Computed values

SevenNet-l3i5 (machine-learned potential) predicts that Zr₂CuAl (P4/mmm) has a formation energy per atom of -0.31 eV per atom.

rev-vdW-DF2 gives Sn₂In₂Te₅ (P-3m1) a formation energy per atom of -0.26 eV per atom.

GGA-PBEsol predicts that NbVO4 (Pmn21) has a formation energy per atom of -2.46 eV per atom.

DFT-LDA gives InAl₂GaAs₂Sb₂ (Cm) (remark: doubtful: it includes the strain energy of another functional's geometry) a formation energy per atom of -0.21 eV per atom.

r2SCAN+rVV10 predicts that LiCdI₃ (C2/m) (remark: doubtful: it includes the strain energy of another functional's geometry) has a formation energy per atom of -1.16 eV per atom.

BEEF-vdW predicts that ordered Ge₀.₅Sn₂.₅C (Pm) (remark: doubtful: it includes the strain energy of another functional's geometry) has a formation energy per atom of 0.54 eV per atom.

r²SCAN predicts that Pb₄Cu₄TeSSe₄ (P-1) has a formation energy per atom of -0.36 eV per atom.

MACE-MPA-0 (machine-learned potential) gives Ga₄Si₃GeO₁₄ (R-3m) a formation energy per atom of -2.18 eV per atom.